Computed values

Compound & Space group & System & Theory & Energy of the cheapest swap of Sc and Y [eV] \\
\hline
YScMn3FeGe4 & Pmm2 & elements: Sc and Y & r²SCAN & -0.03 \\